First-principles data

| formula | symmetry | case | functional | V/N [Å³/atom] |
|---|---|---|---|---|
| Pd12Sn3Sb | Fmm2 | - | PBEsol | 16 |
| Te2Se | #186 | relaxed from P63mc | r²SCAN+D3(BJ) | 30 |
| LiBSe2 | #122 | - | PET-OMat-S (machine-learned potential) | 18 |
| Ti7Te | #225 | under 12 GPa pressure | PBEsol | 15 |
| Sb2AsTe | #166 | - | PBEsol | 27 |
| Ta3Mo2CN4 | P3m1 | - | HSE06 | 10 |
| Y3PdNiCuSi3 | P-6 | - | SevenNet-0 (machine-learned potential) | 18 |
| NiPtAgCuGa4 | Pmm2 | - | SOGGA | 14 |